formula  symmetry  method  room-temperature resistivity [micro-ohm cm]
Zr4ON  P-3m1  r2SCAN  51
Mg2Ag5Cd5  C2/m  r2SCAN  5
DyAlGe  Cmcm  PBEsol  20
Sc3CO2  Immm  PBEsol  12